Computed values

At the r2SCAN+SOC level, a neutral Ir vacancy in WIrO4 [I41md] (24-atom cell) shows a density of states within about 0.4 eV of the Fermi level of 0.228 states/eV per atom.

At the DFT (LDA) level, CSi3 [Pm] shows a density of states within about 0.4 eV of the Fermi level of 0.179 states/eV per atom.

According to DFT (r2SCAN), V_{C}[0] (next to 6 W) in TaW₂C₃ [P6̄m2, No. 187] (24-atom host supercell) has a density of states within about 0.4 eV of the Fermi level of 0.308 states/eV per atom.

At the DFT (PBEsol) level, Sr2SnRuO6 [I4/m] shows a density of states within about 0.4 eV of the Fermi level of 0.366 states/eV per atom, a spin polarisation near the Fermi level of -83.60 % and a largest spin moment on one atom of 1.376 μB.